With ωB97X-D3(BJ), we obtain for the exchange reaction ScCl₃(g) + SiH₂Cl₂(g) → ScHCl₂(g) + SiHCl₃(g) a distance between the newly bonded Sc and H atoms in the first product of 1.79 Å, a Mayer bond order between the newly bonded Sc and H atoms in the first product of 0.96, a q_Hirshfeld(Sc) in product 1 of 0.71 e, a r(Si–Cl) for the bond formed in the second product of 2.03 Å, a BO_Mayer(Si–Cl) of the new bond in product 2 of 1.22 and a q(Si) (Hirshfeld, second product) of 0.35 e.

Calculations on gaseous ScHEt2⁺ (doublet, cation of: diethylhydridoscandium) with ωB97X-D3(BJ) yield a center–ligand internuclear distance R(Sc–H) of 1.777 Å, a distance from the Sc centre to the nearest ligand C atom of 2.067 Å, a max. central atom-ligand distance d(Sc-C) of 2.508 Å, a C–Sc–C valence angle of 118 °, a C-Sc-H bond angle (min.) of 112 ° and a maximum bond angle θ(C-Sc-H) of 120 °.